{"compound": "low-density a-InGaZnO₄ (ρ = 4.75 g/cm³)", "system": "Zn atom (bonded to 4 O; 3.24 Å from the defect) at an O vacancy holding two H (charge 0; as two H on metals; the missing O was bonded to 2 In, 1 Ga and 1 Zn; nearest metals In at 2.0 Å, Ga at 2.3 Å, In at 2.5 Å, Zn at 2.5 Å and Zn at 3.4 Å)", "method": "r²SCAN", "remark": "not checked against measurements; a learned potential made the glass; with the core hole its sign may differ", "initial-state Zn 1s binding-energy shift (relative to its element's mean in the defect-free film) [eV]": 0.40, "initial-state Zn 1s binding-energy shift (relative to the same atom without the defect) [eV]": 0.03}
{"compound": "amorphous SiO₂ with 4.1 OH/nm²", "system": "reaction O-H* + MoCp2H2 → O-MoH2(C5H5)* + CpH (MoCp2H2 = bis(cyclopentadienyl)dihydridomolybdenum), 1.45 nm² surface unit cell, gas-phase pressure of 10 Pa", "method": "transition-state theory on rev-vdW-DF2//r²SCAN+rVV10", "remark": "this method missed its lab check on sticking probabilities; one patch of a glass that a learned potential made; the adsorbed and transition states count from slightly different forms of the surface; the product can fall back, so it assumes a further step that takes 1 s; the reference surface relaxed to a lower form; the slab has a lower form; with estimated vibrations", "log10 of the net rate per site in s⁻¹, ignoring competing reactions (150 °C)": -7.3, "log10 of the net rate per site in s⁻¹, ignoring competing reactions (250 °C)": -7.9, "log10 of the net rate per site in s⁻¹, ignoring competing reactions (350 °C)": -6.3, "log10 of the net rate per site in s⁻¹, ignoring competing reactions (450 °C)": -5.0}
{"compound": "Ru(0001), with a quarter layer of O in hcp hollows (2×2)", "system": "tetrakis(dimethylamido)hafnium adsorbed, 1.01 nm² cell", "method": "r²SCAN+rVV10", "remark": "not checked against measurements; crowded by its periodic images", "molecular adsorption energy (negative if bound) [eV]": -3.22}